First-principles data

r2SCAN meta-GGA gives orthorhombic GaLa2Ru2 [No. 64] a Fermi-level DOS projected onto La 5d orbitals (per eV per La atom) of 0.54, a Fermi-level DOS projected onto La 4f orbitals (per eV per La atom) of 0.046, a Fermi-level DOS projected onto Ru 4d orbitals (per eV per Ru atom) of 0.51, a Fermi-level DOS projected onto Ga 4s orbitals (per eV per Ga atom) of 0.027 and a Fermi-level DOS projected onto Ga 4p orbitals (per eV per Ga atom) of 0.32.
r2SCAN meta-GGA gives orthorhombic GaPd6Sc5 [No. 71] a Fermi-level DOS projected onto Sc 3d orbitals (per eV per Sc atom) of 0.64, a Fermi-level DOS projected onto Pd 4d orbitals (per eV per Pd atom) of 0.19, a Fermi-level DOS projected onto Ga 4s orbitals (per eV per Ga atom) of 0.081 and a Fermi-level DOS projected onto Ga 4p orbitals (per eV per Ga atom) of 0.52.
r2SCAN meta-GGA predicts that tetragonal Ga4Ni3RhY2 [No. 115] has a Fermi-level DOS projected onto Y 4d orbitals (per eV per Y atom) of 0.78, a Fermi-level DOS projected onto Ni 3d orbitals (per eV per Ni atom) of 0.51, a Fermi-level DOS projected onto Rh 4d orbitals (per eV per Rh atom) of 0.35, a Fermi-level DOS projected onto Ga 4s orbitals (per eV per Ga atom) of 0.045 and a Fermi-level DOS projected onto Ga 4p orbitals (per eV per Ga atom) of 0.46.
r2SCAN meta-GGA predicts that orthorhombic Fe2NiPt [No. 47] has a Fermi-level DOS projected onto Fe 3d orbitals (per eV per Fe atom) of 0.71, a Fermi-level DOS projected onto Ni 3d orbitals (per eV per Ni atom) of 0.39 and a Fermi-level DOS projected onto Pt 5d orbitals (per eV per Pt atom) of 0.19.